With DFT-HSE06, we obtain for a substitutional K impurity at the In site (KIn) in ordered In₀.₂₅Al₀.₇₅P (P4̄3m) (alloy with an ordered atomic arrangement) (remark: a charge may not be stable; the host's gap may be too narrow) an E(+/3+) - E_VBM of 0.21 eV and an E_CBM - E(+/3+) of 2.19 eV.